crystal & space group & case & functional & remark & result & expt. \\
\hline
CoFe$_{2}$ & P4/mmm, #123 & - & DFT-r2SCAN & - & density 8.23 g/cm3; E$_{compound}$ − E$_{competing}$ phases 1 meV per atom; E$_{coh}$ 4.85 eV atom⁻¹; N(E$_{F}$) 0.38 per eV per atom & - \\
WMn2Be & Fm-3m & - & DFT-PBEsol & - & density 11.03 g/cm3; E$_{compound}$ − E$_{competing}$ phases 164 meV per atom; N(E$_{F}$) 0.66 per eV per atom & - \\
Ag$_{4}$In$_{5}$Li$_{5}$S$_{20}$Tl$_{4}$Zn$_{2}$ & I$\bar{4}$, #82 & - & r2SCAN+rVV10 & - & net magnetic moment μ 0.00 Bohr magnetons per atom & - \\
NiAs-type MgSe & P63/mmc & (10-11) surface & DFT-r2SCAN & - & surface energy per unit area 0.66 J/m^2 & - \\
NiPd$_{2}$Te$_{2}$ & P2$_{1}$/m, #11 & - & DFT-r2SCAN & - & shear modulus of elasticity 33 GPa; Young's modulus (Y) 88 GPa & - \\
Hf2BN & P-6m2 & (10-16) surface & DFT-r2SCAN & - & surface energy per unit area 2.34 J/m^2 & - \\
AsGa$_{2}$Ge$_{9}$Ta$_{6}$ & C2, #5 & - & DFT-r2SCAN & - & net magnetic moment μ 0.00 Bohr magnetons per atom & - \\
AgMn$_{2}$Ru & P4/mmm, #123 & - & DFT-r2SCAN & - & shear modulus of elasticity 63 GPa; Young's modulus (Y) 162 GPa & - \\
CoMnSn$_{4}$ & I422, #97 & - & DFT-r2SCAN & - & cell volume per atom 19.5 Å³/atom & - \\
RbCuS2 & Cmcm & - & DFT-r2SCAN & - & E$_{form}$ -0.68 eV atom⁻¹ & - \\
Al$_{3}$InSe$_{8}$Zn$_{2}$ & P$\bar{4}$, #81 & - & r2SCAN+rVV10 & - & density 4.64 g/cm3; E$_{compound}$ − E$_{competing}$ phases 3 meV per atom; E$_{coh}$ 3.69 eV atom⁻¹ & - \\
CrLa$_{2}$O$_{6}$Ru & P2$_{1}$/c, #14 & - & DFT-r2SCAN & - & maximum local moment m$_{max}$ 2.33 μ_B; saturation magnetization 0.19 T; magnetic energy difference ΔE = E$_{other}$ − E$_{FM}$ (lowest-energy other order) -27.4 meV per magnetic atom & - \\
HgAs2O6 & P-31m & - & DFT-HSE06 & - & calculated E$_{g}$ 2.65 eV & - \\
AlGe$_{2}$MgRb$_{2}$ & Pmma, #51 & - & DFT-r2SCAN & - & E$_{form}$ -0.10 eV atom⁻¹ & - \\
BeS$_{4}$Zn$_{3}$ & Pmn2$_{1}$, #31 & - & r2SCAN+rVV10 & - & shear modulus of elasticity 41 GPa; Young's modulus (Y) 107 GPa & - \\
iridium triantimonide (IrSb$_{3}$) & Im$\bar{3}$, #204 & - & r2SCAN+rVV10 & - & density 9.23 g/cm3; E$_{compound}$ − E$_{competing}$ phases -64 meV per atom; E$_{coh}$ 4.38 eV atom⁻¹ & density 9.35 g/cm³ (skutterudite, 298 K, X-ray density) \\
Nd$_{2}$S$_{2}$Se & Pnma, #62 & - & HSE06+D3 & - & E$_{form}$ -2.39 eV atom⁻¹ & - \\
ThZr2 & P6/mmm & (30-31) surface & r2SCAN+rVV10 & perhaps lowered by a distortion & surface energy per unit area 1.72 J/m^2 & - \\
PtSnZn & F$\bar{4}$3m, #216 & - & DFT-r2SCAN & - & density 10.75 g/cm3; E$_{compound}$ − E$_{competing}$ phases 8 meV per atom; E$_{coh}$ 3.96 eV atom⁻¹; N(E$_{F}$) 0.36 per eV per atom & - \\
Al$_{6}$Be$_{2}$CsO$_{18}$ScV$_{2}$ & R$\bar{3}$m, #166 & - & DFT-HSE06 & - & calculated E$_{g}$ 4.52 eV & - \\
FeNb$_{8}$Si$_{3}$ & P422, #89 & - & DFT-r2SCAN & - & density 7.53 g/cm3; E$_{compound}$ − E$_{competing}$ phases 24 meV per atom; E$_{coh}$ 6.32 eV atom⁻¹; N(E$_{F}$) 0.84 per eV per atom & - \\
Co9S4 & I4/m & - & r2SCAN, with faces that a learned potential relaxed and DFT didn't & - & nanoparticle formation energy ΔE$_{f}$ at a size of 5 nm, using slab models relaxed only with a machine-learned interatomic potential -0.045 eV atom⁻¹ & - \\
Cl$_{2}$NNb & C2/m, #12 & - & r2SCAN+rVV10 & - & cell volume per atom 21.0 Å³/atom & - \\
Tl3SrHgTa3O14 & R-3m & - & r2SCAN+rVV10 & - & net magnetic moment μ 0.00 Bohr magnetons per atom & - \\